Relaxed structures from a DFT study of Mo on Zn's site in MgZn7Se8 (F-43m)

They can include metastable forms and reference structures, such as a clean host or a free molecule. Learned potentials proposed many of the starting structures, and made any amorphous part.

A periodic cell (Mg4MoSe32Zn27, charge +1, net moment 1 μB), relaxed in HSE06:
64
Lattice="0 11.4043 0 -11.4043 0 0 0 0 11.4043" pbc="T T T"
Zn -2.848 8.556 0
Se -4.274 1.425 1.421
Se -7.154 4.248 1.444
Se -1.427 4.273 1.423
Se -9.976 7.129 1.424
Se -4.246 7.158 1.448
Se -1.452 9.949 1.448
Se -7.133 9.98 1.418
Se -9.949 1.458 1.452
Zn -5.736 2.816 2.817
Zn -0.004 2.845 2.845
Zn -8.588 5.66 2.815
Zn -2.821 5.731 2.817
Zn -5.676 8.588 2.814
Zn -0.004 8.555 2.844
Zn -8.562 11.4 2.843
Zn -2.847 11.399 2.841
Se -7.163 1.447 4.24
Se -9.954 4.243 4.244
Se -1.452 7.158 4.242
Se -4.244 9.954 4.24
Se -1.426 1.425 4.269
Se -4.276 4.26 4.272
Se -7.13 7.141 4.267
Se -9.979 9.977 4.269
Mg -5.7 0.003 5.695
Zn 0.001 0 5.698
Zn -8.583 2.819 5.672
Zn -2.82 2.816 5.733
Mg -11.402 5.705 5.695
Mo -5.695 5.712 5.685
Zn -8.586 8.584 5.732
Zn -2.819 8.585 5.673
Se -9.978 1.426 7.128
Se -7.12 4.272 7.116
Se -4.275 7.137 7.121
Se -1.423 9.981 7.128
Se -4.245 1.447 7.158
Se -1.447 4.249 7.15
Se -9.954 7.156 7.155
Se -7.156 9.957 7.153
Zn -5.677 2.819 8.58
Zn -0.002 2.846 8.553
Zn -8.586 5.732 8.582
Zn -2.821 5.661 8.582
Zn -5.733 8.581 8.58
Zn -0.003 8.554 8.553
Zn -8.56 11.401 8.554
Zn -2.848 11.4 8.557
Se -1.457 1.458 9.944
Se -4.248 4.244 9.95
Se -7.159 7.156 9.949
Se -9.948 9.944 9.943
Se -7.134 1.426 9.974
Se -9.976 4.272 9.972
Se -1.429 7.13 9.971
Se -4.274 9.977 9.975
Mg -11.401 0.003 11.395
Zn -5.704 0 11.399
Zn -8.558 2.846 11.402
Zn -2.85 2.844 11.403
Mg -5.7 5.705 11.398
Zn -0.001 5.7 11.4
Zn -8.559 8.554 11.402

A periodic cell (Mg4MoSe32Zn27, charge +1, net moment 3 μB), relaxed in HSE06 with forces of up to 0.16 eV/Å left:
64
Lattice="0 11.4043 0 -11.4043 0 0 0 0 11.4043" pbc="T T T"
Zn -8.559 2.845 0.001
Zn -0.006 5.702 0.001
Zn -5.7 11.399 0
Se -4.274 1.437 1.423
Se -7.154 4.249 1.447
Se -1.426 4.277 1.422
Se -9.968 7.128 1.422
Se -4.239 7.166 1.435
Se -1.453 9.949 1.449
Se -7.131 9.984 1.412
Se -9.95 1.458 1.458
Zn -2.841 0.007 2.837
Zn -5.733 2.828 2.828
Zn 0.001 2.853 2.845
Zn -8.571 5.675 2.826
Zn -2.813 5.745 2.807
Zn -11.4 8.557 2.839
Zn -5.653 8.609 2.794
Zn -8.556 11.403 2.841
Se -7.161 1.453 4.243
Se -9.942 4.246 4.246
Se -7.076 7.165 4.239
Se -1.441 7.165 4.235
Se -4.236 9.97 4.231
Se -1.428 1.438 4.27
Se -4.267 4.319 4.26
Se -9.971 9.976 4.269
Mg -5.7 0.003 5.695
Zn -8.609 2.789 5.677
Zn -2.834 2.829 5.728
Mg -11.4 5.704 5.695
Mo -5.754 5.671 5.742
Zn -8.57 8.576 5.723
Zn -2.804 8.604 5.65
Zn -0.006 11.399 5.696
Se -9.999 1.405 7.133
Se -1.452 4.249 7.149
Se -4.252 7.157 7.074
Se -1.419 9.981 7.125
Se -4.247 1.453 7.156
Se -7.215 4.164 7.218
Se -9.94 7.153 7.151
Se -7.155 9.954 7.151
Zn -11.402 8.553 8.547
Zn -5.678 2.785 8.61
Zn -0.005 2.845 8.554
Zn -8.605 5.717 8.601
Zn -2.833 5.673 8.566
Zn -5.729 8.576 8.567
Zn -8.56 11.398 8.555
Zn -2.845 11.402 8.551
Se -1.462 1.458 9.944
Se -4.25 4.245 9.94
Se -7.156 7.153 9.938
Se -9.949 9.94 9.943
Se -7.138 1.404 9.995
Se -9.996 4.267 9.991
Se -1.427 7.127 9.962
Se -4.273 9.976 9.966
Mg -11.401 0.003 11.396
Zn -2.848 2.852 11.4
Mg -5.7 5.704 11.396
Zn -8.553 8.554 11.397
Zn -2.842 8.558 11.394

A periodic cell (Mg4MoSe32Zn27, charge +4), relaxed in DD-RSH-CAM with forces of up to 0.20 eV/Å left:
64
Lattice="0 11.4043 0 -11.4043 0 0 0 0 11.4043" pbc="T T T"
Zn -8.571 2.833 0.005
Zn -2.835 2.831 0.004
Mg -5.694 5.711 -0.001
Zn -0.01 5.703 0.004
Zn -8.572 8.569 0.003
Zn -5.701 11.392 0.006
Se -4.266 1.426 1.422
Se -7.144 4.26 1.422
Se -1.431 4.265 1.426
Se -9.978 7.138 1.421
Se -4.247 7.157 1.423
Se -7.139 9.972 1.427
Se -1.443 9.961 1.44
Se -9.952 1.451 1.453
Zn -5.833 2.722 2.716
Zn -8.682 5.571 2.715
Zn -2.73 5.831 2.726
Zn -5.574 8.672 2.728
Zn -0.009 2.832 2.83
Zn 0 8.575 2.824
Zn -8.572 11.394 2.83
Zn -2.829 11.403 2.825
Se -7.145 1.425 4.249
Se -9.978 4.258 4.249
Se -1.428 7.157 4.243
Se -4.247 9.976 4.243
Se -1.426 1.426 4.26
Se -9.978 9.977 4.26
Se -4.357 4.35 4.353
Se -7.054 7.048 4.353
Zn -8.727 2.676 5.534
Zn -2.733 8.671 5.571
Mo -5.678 5.727 5.677
Mg -0.005 5.711 5.689
Mg -5.694 11.398 5.689
Zn -0.01 11.393 5.696
Zn -2.719 2.721 5.83
Zn -8.682 8.684 5.828
Se -6.991 4.413 6.986
Se -4.356 7.049 7.049
Se -9.988 1.416 7.143
Se -4.254 1.425 7.141
Se -1.427 4.26 7.139
Se -9.978 7.151 7.141
Se -7.144 9.976 7.139
Se -1.431 9.972 7.134
Zn -0.009 2.833 8.566
Zn -0.01 8.569 8.567
Zn -8.57 11.394 8.565
Zn -2.834 11.394 8.567
Zn -5.539 2.676 8.723
Zn -2.722 5.572 8.675
Zn -8.725 5.863 8.719
Zn -5.831 8.682 8.675
Se -1.457 1.451 9.947
Se -9.953 9.946 9.946
Se -7.148 1.416 9.983
Se -9.986 4.257 9.982
Se -4.254 4.258 9.973
Se -1.428 7.138 9.973
Se -7.147 7.15 9.972
Se -4.265 9.977 9.973
Mg -11.397 0.006 11.393
Zn -2.829 8.575 11.401

A periodic cell (Mg4MoSe32Zn27, charge +3, net moment 1 μB), relaxed in DD-RSH-CAM with forces of up to 0.15 eV/Å left:
64
Lattice="0 11.4043 0 -11.4043 0 0 0 0 11.4043" pbc="T T T"
Zn -2.842 2.827 0.004
Zn -8.573 8.564 0.003
Se -9.954 1.448 1.447
Se -4.28 1.425 1.426
Se -7.153 4.252 1.424
Se -1.435 4.268 1.424
Se -9.979 7.128 1.424
Se -4.252 7.15 1.428
Se -7.131 9.968 1.423
Se -1.449 9.955 1.439
Zn -5.803 2.765 2.766
Zn -0.01 2.833 2.829
Zn -8.645 5.599 2.76
Zn -2.774 5.786 2.766
Zn -5.617 8.625 2.77
Zn -0.007 8.561 2.826
Zn -8.568 11.391 2.827
Zn -2.844 11.397 2.825
Se -7.158 1.425 4.249
Se -9.978 4.247 4.249
Se -1.439 7.151 4.244
Se -4.251 9.965 4.246
Se -1.433 1.424 4.258
Se -4.356 4.328 4.303
Se -7.059 7.057 4.302
Se -9.979 9.97 4.258
Zn -8.678 2.726 5.583
Zn -2.768 8.633 5.604
Mo -5.686 5.715 5.687
Mg -0.005 5.705 5.69
Mg -5.698 11.399 5.691
Zn -0.012 11.391 5.694
Zn -2.752 2.745 5.804
Zn -8.661 8.651 5.806
Se -9.985 1.418 7.138
Se -4.252 1.424 7.145
Se -1.433 4.253 7.139
Se -7.021 4.371 7.068
Se -9.979 7.148 7.145
Se -4.356 7.056 7.117
Se -7.152 9.971 7.139
Se -1.437 9.966 7.133
Zn -5.605 2.761 8.629
Zn -0.009 2.836 8.563
Zn -2.765 5.6 8.636
Zn -8.652 5.798 8.638
Zn -5.802 8.631 8.629
Zn -0.011 8.558 8.568
Zn -8.566 11.397 8.565
Zn -2.846 11.39 8.569
Se -1.459 1.447 9.946
Se -9.955 9.946 9.947
Se -7.135 1.429 9.963
Se -4.253 4.247 9.967
Se -9.978 4.263 9.967
Se -7.158 7.148 9.966
Se -1.434 7.129 9.973
Se -4.279 9.967 9.971
Mg -11.402 0.001 11.393
Zn -8.57 2.83 11.395
Mg -5.699 5.704 11.397
Zn -0.005 5.696 11.4
Zn -2.84 8.566 11.4
Zn -5.708 11.4 11.398

A periodic cell (Mg4MoSe32Zn27, charge +2, net moment 2 μB), relaxed in DD-RSH-CAM with forces of up to 0.14 eV/Å left:
64
Lattice="0 11.4043 0 -11.4043 0 0 0 0 11.4043" pbc="T T T"
Zn -2.843 2.836 0.001
Zn -8.568 8.561 0.001
Zn -2.843 8.561 0.001
Se -4.273 1.427 1.426
Se -9.954 1.45 1.447
Se -7.149 4.255 1.429
Se -1.428 4.27 1.423
Se -9.977 7.131 1.426
Se -4.253 7.151 1.437
Se -7.134 9.976 1.422
Se -1.446 9.958 1.44
Zn -5.775 2.79 2.79
Zn -0.006 2.837 2.838
Zn -8.614 5.629 2.789
Zn -2.796 5.758 2.791
Zn -5.646 8.608 2.791
Zn -0.007 8.56 2.837
Zn -8.566 11.398 2.838
Zn -2.843 11.397 2.837
Se -7.154 1.433 4.249
Se -9.97 4.249 4.25
Se -1.442 7.15 4.248
Se -4.254 9.962 4.248
Se -1.431 1.427 4.267
Se -4.291 4.279 4.287
Se -7.125 7.112 4.286
Se -9.977 9.973 4.266
Zn -8.607 2.797 5.634
Zn -2.797 8.607 5.64
Zn -11.403 0.001 5.699
Mg -5.698 0.002 5.694
Mg -11.402 5.706 5.694
Mo -5.683 5.721 5.68
Zn -2.794 2.789 5.77
Zn -8.615 8.61 5.769
Se -9.971 1.432 7.128
Se -7.091 4.312 7.087
Se -1.434 4.255 7.143
Se -4.29 7.114 7.121
Se -7.148 9.97 7.143
Se -1.427 9.976 7.128
Se -4.253 1.434 7.151
Se -9.97 7.15 7.15
Zn -8.563 -0.001 8.557
Zn -5.638 2.796 8.604
Zn 0 2.84 8.558
Zn -2.793 5.628 8.61
Zn -8.607 5.765 8.603
Zn -5.775 8.61 8.61
Zn -0.006 8.561 8.562
Zn -2.842 11.397 8.562
Se -1.451 1.449 9.949
Se -9.954 9.953 9.949
Se -7.134 1.432 9.966
Se -4.254 4.249 9.967
Se -9.971 4.27 9.966
Se -7.155 7.15 9.966
Se -1.43 7.132 9.972
Se -4.272 9.973 9.972
Mg -11.399 0.004 11.396
Zn -5.706 0.001 11.398
Zn -8.564 2.84 11.398
Zn -11.402 5.698 11.397
Mg -5.698 5.706 11.399

A periodic cell (Mg4MoSe32Zn27), relaxed in DD-RSH-CAM:
64
Lattice="0 11.4043 0 -11.4043 0 0 0 0 11.4043" pbc="T T T"
Zn -8.552 2.851 0.001
Zn -2.853 8.552 -0.001
Se -4.278 1.423 1.42
Se -9.954 1.45 1.447
Se -7.147 4.257 1.439
Se -1.425 4.27 1.422
Se -9.981 7.126 1.419
Se -4.252 7.153 1.445
Se -7.134 9.979 1.421
Se -1.446 9.959 1.44
Zn -5.707 2.844 2.839
Zn -8.561 5.696 2.839
Zn -2.841 5.701 2.837
Zn -5.704 8.563 2.838
Zn -0.006 8.55 2.846
Zn -2.854 11.398 2.848
Zn -8.553 0.002 2.851
Zn 0.001 2.851 2.852
Se -7.153 1.449 4.249
Se -1.448 7.151 4.249
Se -4.254 9.956 4.249
Se -1.425 1.424 4.271
Se -9.955 4.25 4.25
Se -4.265 4.267 4.259
Se -7.138 7.137 4.259
Se -9.98 9.979 4.27
Mg -5.698 0.008 5.695
Zn -8.563 2.84 5.702
Zn -2.844 2.844 5.699
Mg -11.397 5.705 5.695
Mo -5.701 5.702 5.696
Zn -8.56 8.56 5.697
Zn -2.841 8.562 5.699
Zn -0.001 11.402 5.698
Se -9.981 1.423 7.127
Se -4.253 1.45 7.15
Se -7.139 4.264 7.135
Se -1.443 4.257 7.142
Se -4.264 7.138 7.133
Se -9.954 7.151 7.149
Se -7.147 9.959 7.141
Se -1.424 9.979 7.127
Zn -2.856 0.001 8.549
Zn -0.006 2.85 8.546
Zn -11.403 8.548 8.549
Zn -8.552 11.396 8.546
Zn -5.706 2.841 8.561
Zn -8.564 5.696 8.559
Zn -2.844 5.697 8.556
Zn -5.706 8.558 8.555
Se -7.134 1.423 9.975
Se -1.452 1.45 9.95
Se -9.98 4.27 9.975
Se -4.254 4.251 9.953
Se -7.154 7.149 9.951
Se -1.423 7.126 9.975
Se -9.953 9.952 9.95
Se -4.278 9.98 9.975
Mg -11.398 0.005 11.394
Zn -2.856 2.849 11.4
Mg -5.698 5.706 11.397
Zn -0.002 5.696 11.401
Zn -8.554 8.546 11.399
Zn -5.707 11.402 11.401

A periodic cell (Mg4MoSe32Zn27, net moment 4 μB), relaxed in DD-RSH-CAM:
64
Lattice="0 11.4043 0 -11.4043 0 0 0 0 11.4043" pbc="T T T"
Zn -5.7 -0.001 0.002
Zn -2.855 2.841 0.004
Zn -0.007 5.694 0.002
Se -9.96 1.447 1.448
Se -4.28 1.426 1.433
Se -7.153 4.247 1.427
Se -1.42 4.266 1.416
Se -10 7.143 1.395
Se -4.247 7.163 1.429
Se -7.134 9.992 1.41
Se -1.447 9.97 1.442
Zn -8.55 0.007 2.847
Zn -5.711 2.86 2.845
Zn -8.613 5.671 2.789
Zn -2.815 5.734 2.81
Zn -11.403 8.565 2.838
Zn -5.701 8.568 2.82
Zn -0.008 2.841 2.85
Zn -2.858 11.397 2.853
Se -7.201 7.142 4.142
Se -9.965 4.241 4.247
Se -4.239 4.312 4.229
Se -1.435 7.162 4.244
Se -1.439 1.427 4.275
Se -7.151 1.46 4.253
Se -4.256 9.943 4.251
Se -9.977 9.987 4.266
Mg -5.699 0.003 5.695
Zn -0.006 -0.001 5.694
Zn -8.582 2.833 5.708
Zn -2.853 2.863 5.703
Mg -11.399 5.705 5.695
Mo -5.725 5.741 5.721
Zn -8.558 8.544 5.676
Zn -2.825 8.567 5.698
Se -9.988 1.399 7.13
Se -4.257 1.462 7.146
Se -1.434 4.248 7.147
Se -9.949 7.152 7.146
Se -7.138 9.931 7.133
Se -1.415 9.993 7.129
Se -7.22 4.206 7.216
Se -4.148 7.146 7.202
Zn -2.852 0.007 8.544
Zn 0 2.833 8.549
Zn -11.399 8.556 8.545
Zn -8.545 11.381 8.539
Zn -5.712 2.833 8.58
Zn -8.597 5.697 8.593
Zn -2.794 5.672 8.609
Zn -5.683 8.546 8.556
Se -7.151 7.152 9.946
Se -9.951 9.953 9.947
Se -7.136 1.399 9.983
Se -1.453 1.447 9.955
Se -4.251 4.242 9.961
Se -10.002 4.255 9.996
Se -1.399 7.143 9.995
Se -4.271 9.989 9.973
Mg -11.398 0.002 11.393
Zn -8.556 2.833 11.398
Mg -5.7 5.706 11.395
Zn -8.551 8.556 11.395
Zn -2.843 8.566 11.397

A periodic cell (Mg4MoSe32Zn27, charge -1, net moment 5 μB), relaxed in DD-RSH-CAM:
64
Lattice="0 11.4043 0 -11.4043 0 0 0 0 11.4043" pbc="T T T"
Zn -8.544 2.86 0.007
Zn -2.854 8.549 0.002
Se -4.27 1.405 1.401
Se -9.951 1.453 1.447
Se -7.143 4.26 1.449
Se -1.404 4.265 1.403
Se -9.999 7.133 1.401
Se -7.139 10 1.403
Se -1.443 9.96 1.438
Se -4.249 7.155 1.454
Zn -5.682 2.845 2.841
Zn -8.559 5.722 2.841
Zn -2.83 5.689 2.836
Zn -5.714 8.575 2.836
Zn -0.001 8.554 2.846
Zn -2.849 11.403 2.846
Zn -8.552 0.003 2.855
Zn -11.401 2.851 2.855
Se -7.151 1.455 4.245
Se -4.156 4.173 4.175
Se -9.949 4.253 4.245
Se -7.232 7.249 4.173
Se -1.447 7.158 4.247
Se -4.245 9.957 4.247
Se -1.403 1.404 4.267
Se -10 10.001 4.267
Mo -5.765 5.642 5.641
Mg -5.696 0.007 5.695
Zn -8.561 2.843 5.715
Zn -2.826 2.834 5.695
Mg -11.396 5.707 5.695
Zn -2.854 8.55 5.718
Zn -8.57 8.578 5.695
Zn -0.008 11.396 5.708
Se -9.996 1.407 7.129
Se -1.418 9.986 7.133
Se -4.245 1.451 7.155
Se -7.23 4.173 7.239
Se -1.44 4.256 7.15
Se -9.952 7.158 7.154
Se -4.223 7.181 7.173
Se -7.147 9.963 7.15
Zn -2.854 5.72 8.542
Zn -5.683 8.55 8.542
Zn -8.551 0.002 8.55
Zn -5.713 2.835 8.569
Zn -11.402 2.852 8.55
Zn -8.568 5.69 8.569
Zn -0.006 8.547 8.555
Zn -2.856 11.398 8.555
Se -1.448 1.448 9.95
Se -4.245 4.252 9.95
Se -7.152 7.158 9.95
Se -9.956 9.956 9.949
Se -7.135 1.409 9.997
Se -9.994 4.269 9.997
Se -1.42 7.13 9.987
Se -4.273 9.984 9.987
Mg -11.396 0.007 11.398
Zn -2.853 2.849 11.401
Mg -5.695 5.708 11.396
Zn -0.006 5.698 11.398
Zn -8.554 8.551 11.401
Zn -5.705 11.397 11.398

A periodic cell (Mg4MoSe32Zn27, charge -2), relaxed in DD-RSH-CAM:
64
Lattice="0 11.4043 0 -11.4043 0 0 0 0 11.4043" pbc="T T T"
Zn -0.01 5.698 0.004
Zn -5.706 11.394 0.004
Se -4.272 1.432 1.407
Se -9.94 1.463 1.428
Se -7.145 4.259 1.439
Se -1.419 4.264 1.415
Se -9.971 7.132 1.408
Se -4.24 7.164 1.449
Se -7.139 9.984 1.414
Se -1.444 9.96 1.437
Zn -8.544 0.005 2.837
Zn -2.853 0.008 2.848
Zn -11.398 2.859 2.837
Zn -11.396 8.551 2.848
Zn -5.634 2.914 2.873
Zn -2.886 5.657 2.882
Zn -8.489 5.77 2.873
Zn -5.747 8.518 2.881
Se -7.125 1.451 4.21
Se -9.953 4.278 4.21
Se -1.454 7.164 4.235
Se -4.24 9.95 4.235
Se -1.414 1.432 4.268
Se -9.972 9.99 4.268
Se -4.355 4.367 4.351
Se -7.037 7.049 4.351
Zn -8.57 2.834 5.623
Zn -2.879 2.915 5.63
Zn -8.489 8.525 5.629
Mg -0.002 5.713 5.687
Zn -2.887 8.518 5.742
Mg -5.691 11.402 5.687
Zn -0.01 11.393 5.703
Mo -5.954 5.45 5.948
Se -4.357 7.048 7.03
Se -9.989 1.415 7.104
Se -4.215 1.45 7.121
Se -1.445 4.259 7.141
Se -9.953 7.189 7.121
Se -7.145 9.959 7.141
Se -1.421 9.983 7.136
Se -7.353 4.051 7.351
Zn -8.535 0.017 8.531
Zn -2.841 0.005 8.54
Zn -11.386 2.868 8.531
Zn -2.879 5.771 8.483
Zn -5.633 8.525 8.483
Zn -11.398 8.562 8.54
Zn -5.625 2.833 8.566
Zn -8.57 5.779 8.566
Se -1.433 1.463 9.936
Se -4.213 4.279 9.948
Se -7.125 7.19 9.948
Se -9.941 9.971 9.936
Se -7.108 1.415 9.984
Se -9.989 4.295 9.984
Se -1.414 7.132 9.966
Se -4.272 9.99 9.966
Mg -11.396 0.008 11.39
Zn -8.535 2.868 11.382
Zn -2.84 2.859 11.393
Mg -5.69 5.713 11.4
Zn -8.544 8.563 11.393
Zn -2.853 8.55 11.391

A periodic cell (Mg4MoSe32Zn27, charge -2, net moment 4 μB), relaxed in DD-RSH-CAM with forces of up to 0.16 eV/Å left:
64
Lattice="0 11.4043 0 -11.4043 0 0 0 0 11.4043" pbc="T T T"
Zn -0.017 5.695 0.012
Zn -5.708 11.386 0.012
Se -4.273 1.414 1.403
Se -9.949 1.455 1.439
Se -7.143 4.26 1.436
Se -1.422 4.267 1.418
Se -9.99 7.131 1.403
Se -4.245 7.159 1.438
Se -7.136 9.981 1.418
Se -1.439 9.964 1.434
Zn -8.551 0.002 2.846
Zn -2.844 0.008 2.839
Zn -11.402 2.853 2.846
Zn -5.673 2.868 2.836
Zn -8.535 5.731 2.836
Zn -2.851 5.693 2.847
Zn -11.396 8.56 2.839
Zn -5.711 8.553 2.847
Se -7.141 1.458 4.232
Se -4.215 4.234 4.212
Se -9.946 4.263 4.232
Se -7.169 7.188 4.212
Se -1.443 7.159 4.24
Se -4.245 9.96 4.24
Se -1.408 1.414 4.268
Se -9.99 9.996 4.268
Mg -5.697 0.01 5.692
Zn -8.58 2.823 5.683
Zn -2.84 2.868 5.669
Mg -11.394 5.707 5.692
Zn -8.536 8.563 5.669
Zn -2.852 8.551 5.707
Zn -0.017 11.386 5.704
Mo -5.841 5.563 5.829
Se -10.009 1.395 7.12
Se -4.237 1.458 7.136
Se -1.441 4.26 7.139
Se -9.946 7.167 7.136
Se -7.144 9.963 7.139
Se -1.423 9.981 7.131
Se -4.219 7.185 7.162
Se -7.317 4.087 7.314
Zn -8.541 0.011 8.536
Zn -2.85 0.002 8.546
Zn -11.392 2.862 8.536
Zn -2.841 5.731 8.53
Zn -11.402 8.553 8.546
Zn -5.673 8.562 8.53
Zn -5.687 2.822 8.578
Zn -8.582 5.717 8.578
Se -1.443 1.454 9.944
Se -4.236 4.263 9.941
Se -7.141 7.167 9.941
Se -9.949 9.96 9.944
Se -7.126 1.395 10.004
Se -10.009 4.278 10.004
Se -1.409 7.131 9.985
Se -4.273 9.995 9.985
Mg -11.396 0.008 11.391
Zn -8.541 2.863 11.388
Zn -2.85 2.853 11.397
Mg -5.697 5.707 11.389
Zn -8.551 8.554 11.397
Zn -2.844 8.56 11.391

A periodic cell (Mg4MoSe32Zn27, net moment 2 μB), relaxed in DD-RSH-CAM with forces of up to 0.14 eV/Å left:
64
Lattice="0 11.4043 0 -11.4043 0 0 0 0 11.4043" pbc="T T T"
Zn -8.552 2.853 0.003
Zn -0.011 5.704 0.012
Zn -5.698 11.389 0.009
Se -4.277 1.433 1.414
Se -7.141 4.261 1.438
Se -1.428 4.276 1.424
Se -9.969 7.128 1.425
Se -4.243 7.16 1.421
Se -7.125 9.971 1.43
Se -1.442 9.964 1.435
Se -9.953 1.449 1.45
Zn -2.844 0.016 2.837
Zn -5.706 2.85 2.84
Zn -2.838 5.726 2.826
Zn -11.402 8.557 2.841
Zn -5.669 8.568 2.832
Zn -8.546 0.002 2.852
Zn -11.394 2.863 2.851
Zn -8.527 5.72 2.854
Se -9.937 4.262 4.249
Se -4.257 4.299 4.228
Se -1.439 7.156 4.245
Se -4.244 9.979 4.241
Se -1.416 1.432 4.267
Se -7.149 1.459 4.252
Se -7.068 7.135 4.266
Se -9.968 9.973 4.27
Mg -5.694 0.013 5.694
Zn -8.601 2.806 5.701
Zn -2.852 2.866 5.672
Mg -11.394 5.707 5.692
Zn -8.527 8.545 5.68
Zn -2.847 8.566 5.676
Zn -0.01 11.388 5.693
Mo -5.77 5.602 5.776
Se -10.011 1.398 7.135
Se -4.249 1.466 7.136
Se -1.451 4.264 7.133
Se -9.939 7.152 7.139
Se -4.275 7.157 7.097
Se -7.142 9.961 7.137
Se -1.431 9.974 7.119
Se -7.25 4.162 7.249
Zn -2.857 0.005 8.535
Zn -0.021 2.851 8.547
Zn -2.854 5.725 8.531
Zn -11.396 8.55 8.536
Zn -5.707 8.558 8.548
Zn -8.552 11.396 8.546
Zn -5.694 2.804 8.597
Zn -8.606 5.701 8.602
Se -4.249 4.264 9.935
Se -7.149 7.149 9.944
Se -9.952 9.948 9.949
Se -7.134 1.398 10.002
Se -1.462 1.449 9.952
Se -10.015 4.261 10.004
Se -1.417 7.13 9.967
Se -4.276 9.984 9.964
Mg -11.398 0.008 11.391
Zn -2.857 2.863 11.395
Mg -5.693 5.705 11.39
Zn -8.548 8.549 11.399
Zn -2.843 8.562 11.382

A periodic cell (Mg4MoSe32Zn27, net moment 4 μB), relaxed in DD-RSH-CAM with forces of up to 0.15 eV/Å left:
64
Lattice="0 11.4043 0 -11.4043 0 0 0 0 11.4043" pbc="T T T"
Zn -0.006 5.706 0.01
Zn -8.555 8.549 0.002
Zn -5.704 11.388 0.009
Se -4.268 1.41 1.395
Se -7.148 4.254 1.429
Se -1.416 4.273 1.414
Se -9.973 7.125 1.432
Se -4.234 7.16 1.425
Se -7.132 9.976 1.424
Se -1.434 9.958 1.44
Se -9.951 1.448 1.454
Zn -2.836 0.012 2.833
Zn -5.717 2.811 2.801
Zn -11.395 2.861 2.849
Zn -8.537 5.698 2.843
Zn -2.835 5.71 2.821
Zn -5.658 8.585 2.814
Zn 0 8.552 2.848
Zn -8.554 11.398 2.852
Se -7.155 1.449 4.244
Se -4.248 4.217 4.156
Se -7.095 7.171 4.229
Se -1.455 7.153 4.246
Se -4.235 9.975 4.24
Se -1.409 1.425 4.266
Se -9.937 4.256 4.252
Se -9.972 9.967 4.274
Mg -5.694 0.01 5.692
Zn -8.591 2.801 5.704
Zn -2.849 2.851 5.67
Mo -5.751 5.646 5.745
Mg -11.397 5.709 5.691
Zn -8.537 8.556 5.703
Zn -2.839 8.575 5.69
Zn -0.006 11.387 5.694
Se -10.017 1.402 7.133
Se -4.248 1.464 7.141
Se -1.468 4.27 7.129
Se -9.938 7.148 7.145
Se -7.149 9.972 7.145
Se -1.418 9.983 7.125
Se -4.255 7.238 7.177
Se -7.248 4.144 7.257
Zn -2.852 0.004 8.539
Zn -0.025 2.859 8.54
Zn -2.853 5.729 8.545
Zn -11.397 8.551 8.539
Zn -8.564 11.401 8.548
Zn -5.699 2.793 8.607
Zn -8.591 5.697 8.6
Zn -5.718 8.596 8.586
Se -1.456 1.452 9.946
Se -4.248 4.258 9.937
Se -7.145 1.393 10.006
Se -10.016 4.266 9.996
Se -1.412 7.132 9.972
Se -7.156 7.157 9.952
Se -9.953 9.945 9.951
Se -4.268 10.002 9.986
Mg -11.396 0.009 11.391
Zn -8.563 2.852 11.403
Zn -2.852 2.859 11.395
Mg -5.694 5.708 11.39
Zn -2.837 8.566 11.386

A periodic cell (Mg4MoSe32Zn27, charge +1, net moment 1 μB), relaxed in DD-RSH-CAM:
64
Lattice="0 11.4043 0 -11.4043 0 0 0 0 11.4043" pbc="T T T"
Zn -2.848 8.555 0
Se -4.274 1.426 1.422
Se -9.956 1.451 1.446
Se -7.148 4.257 1.436
Se -1.428 4.272 1.423
Se -9.974 7.129 1.426
Se -4.253 7.152 1.441
Se -7.134 9.979 1.42
Se -1.445 9.956 1.441
Zn -5.739 2.819 2.816
Zn -0.003 2.845 2.845
Zn -8.581 5.664 2.821
Zn -2.823 5.731 2.815
Zn -5.679 8.582 2.815
Zn -0.004 8.555 2.843
Zn -8.562 11.401 2.843
Zn -2.846 11.399 2.841
Se -7.156 1.441 4.248
Se -9.96 4.251 4.25
Se -1.446 7.149 4.247
Se -4.253 9.961 4.244
Se -1.427 1.426 4.269
Se -4.28 4.268 4.272
Se -7.115 7.129 4.279
Se -9.978 9.975 4.269
Mg -5.699 0.003 5.694
Zn 0.001 0 5.697
Zn -8.586 2.818 5.671
Zn -2.825 2.819 5.73
Mg -11.4 5.705 5.694
Mo -5.685 5.707 5.704
Zn -8.581 8.576 5.726
Zn -2.816 8.59 5.665
Se -9.98 1.425 7.129
Se -7.128 4.269 7.117
Se -1.442 4.256 7.141
Se -9.959 7.149 7.148
Se -4.27 7.145 7.122
Se -7.151 9.963 7.142
Se -1.424 9.98 7.128
Se -4.253 1.442 7.151
Zn -5.68 2.82 8.577
Zn -0.003 2.847 8.552
Zn -8.586 5.729 8.58
Zn -2.821 5.66 8.582
Zn -5.74 8.585 8.582
Zn -0.001 8.554 8.553
Zn -8.559 11.4 8.553
Zn -2.848 11.402 8.556
Se -9.955 9.95 9.95
Se -7.135 1.426 9.974
Se -1.451 1.452 9.95
Se -9.978 4.271 9.973
Se -4.257 4.25 9.955
Se -7.153 7.147 9.955
Se -1.429 7.129 9.971
Se -4.274 9.977 9.975
Mg -11.4 0.003 11.395
Zn -5.705 0 11.4
Zn -8.558 2.847 11.402
Zn -2.85 2.845 11.401
Mg -5.699 5.705 11.398
Zn 0 5.7 11.402
Zn -8.559 8.554 11.401
